First-principles data

Task: estimate the r2SCAN+rVV10 result for LiRb2SbS4 (Fddd, No. 70).
Answer: main component Vzz of the EFG tensor at S 19.0 ×10²¹ V/m², EFG asymmetry parameter η at the S site 0.03, magnitude of the S quadrupole coupling constant 31.8 MHz and highest pure quadrupole resonance frequency of sulfur 15.9 MHz

Q: What does r2SCAN+rVV10 give for AuSO4 (Pbca)?
A: The main component Vzz of the EFG tensor at S is -4.35 ×10²¹ V/m², the EFG asymmetry parameter η at the S site is 0.65, the magnitude of the S quadrupole coupling constant is 7.30 MHz and the highest pure quadrupole resonance frequency of sulfur is 3.90 MHz.

Q: What does r2SCAN+rVV10 give for BePH3 (C2, No. 5)?
A: The main component Vzz of the EFG tensor at Be is 0.35 ×10²¹ V/m², the EFG asymmetry parameter η at the Be site is 0.65, the magnitude of the Be quadrupole coupling constant is 0.447 MHz, the highest pure quadrupole resonance frequency of beryllium is 0.239 MHz, the main component Vzz of the EFG tensor at P is -9.25 ×10²¹ V/m² and the EFG asymmetry parameter η at the P site is 0.84.

Task: estimate the DFT-r2SCAN result for Zr2PdAl3 (R-3m).
Answer: main component Vzz of the EFG tensor at Zr 1.20 ×10²¹ V/m², EFG asymmetry parameter η at the Zr site 0.00, magnitude of the Zr quadrupole coupling constant 5.10 MHz, highest pure quadrupole resonance frequency of zirconium 1.53 MHz, main component Vzz of the EFG tensor at Pd 3.65 ×10²¹ V/m² and EFG asymmetry parameter η at the Pd site 0.00